Computed values

T-phase (P42/nmc) Hf₀.₅Zr₀.₅O₂ (100) film with 8 layers of metal ions and vacuum on both sides, indexed on a 3.6 × 3.6 × 5.2 Å cell, Hf and Zr in alternate planes, with 1 H2O taken up on each face per 37 Å² cell by one-shot HSE06 on r²SCAN+rVV10 orbitals and geometries (remark: this method missed its lab check; it may have no barrier to the lower form; sensitive to the arrangement of H; only metastable; the k-mesh can miss a band edge) → ionisation energy (from the bulk band edge, mean of both faces) 7.49 eV